Computed values

compound	case	method	remark	result
O vacancy with added 2 H near the interface of SiO2 on Si(001) (model 2)	depth in Si = 0.8 Å, relative to interface 1	DFT-r2SCAN	one site in one model; not checked against measurements	reaction energy ΔE for passivation with a reservoir of H2 molecules (Fermi level in the middle of the silicon band gap, negative when exothermic) 0.03 eV
defect complex of W_Zn and H near the interface of amorphous HfO2 on amorphous InGaZn4O7	a-InGaZn4O7 side of interface 1, d = 2.7 Å	DFT-r2SCAN	one site in one model; includes a wider rearrangement of the stack; an unsure charge correction; its depth differs with its charge; not checked against measurements	reaction energy of passivation with H2 as the atomic reservoir, EF at midgap of amorphous InGaZn4O7 (negative if exothermic) -0.94 eV
S on Si's site with added H near the interface of pseudomorphic Si0.75Ge0.25 on Si(001)	depth in Si = 3.4 Å, relative to interface 1	DFT-HSE06	one site in one model; not checked against measurements	ΔE_rxn for passivation at EF = (EC + EV)/2 of Si0.75Ge0.25 (molecular H2 reservoir, negative = exothermic) -0.28 eV
Si-site C complexed with H in the vicinity of the interface between SiO2 and basal-plane 4H-SiC	d = 3.8 Å into 4H-SiC, interface 2: SiO2/C-face 4H-SiC(000-1)	HISS	one site in one model; the passivant doesn't stay bonded at the defect; not checked against measurements	passivation energy (negative if exothermic) relative to molecular H2, for EF at the 4H-SiC mid-gap 0.24 eV
oxygen vacancy with incorporated hydrogen near the interface between amorphous Al2O3 and the amorphous InGa3Zn2O8 beneath it	a-Al2O3 side of interface 1, d = 2.0 Å	DFT-HSE06	one site in one model; the defect moves or rebonds away from this site; an unsure charge correction; a lower structure may be missing; the passivant doesn't stay bonded at the defect; includes a wider rearrangement of the stack; not checked against measurements	reaction energy of passivation with H2 as the atomic reservoir, EF at midgap of amorphous InGa3Zn2O8 (negative if exothermic) -1.93 eV
Ge vacancy with added 3 H near the interface of pseudomorphic Si0.5Ge0.5 on Si(001)	at a depth of 3.5 Å in the Si0.5Ge0.5 from interface 1	DFT-HSE06	one site in one model; not checked against measurements	ΔE_rxn for passivation at EF = (EC + EV)/2 of Si0.5Ge0.5 (molecular H2 reservoir, negative = exothermic) -1.42 eV
O vacancy with added 2 H near the interface of SiO2 on Si0.75Ge0.25(001) strained to Si	at a depth of 0.3 Å in the Si0.75Ge0.25 from interface 1	HISS	one site in one model; not checked against measurements	ΔE_rxn for passivation at EF = (EC + EV)/2 of Si0.75Ge0.25 (molecular H2 reservoir, negative = exothermic) -0.62 eV
O vacancy with added H near the SiO2/GaN(1-100) interface	a-SiO2 side of interface 1, d = 0.7 Å	DFT-r2SCAN	one site in one model; not checked against measurements	ΔE_rxn for passivation at EF = (EC + EV)/2 of GaN (molecular H2 reservoir, negative = exothermic) -0.71 eV